Calculations on a Ga substitutional on Sn in SnSi$_{3}$CGe$_{3}$ (space group Pmm2) (on 1 of 4 sublattice sites) with r²SCAN yield a lattice constant a of 3.612 Å, a lattice constant b of 7.781 Å, a lattice constant c of 5.373 Å, a mean distance from the doped site to its 4 nearest neighbours of 2.468 Å and a change in volume per atom of -2.483 %. Measurements on CsTe2O6 (R-3m) find a = 7.292, c = 18.332 Å. Calculations on CsTe$_{2}$O$_{6}$ (space group R-3m) with r²SCAN yield a lattice constant a of 7.317 Å and a lattice constant c of 18.37 Å.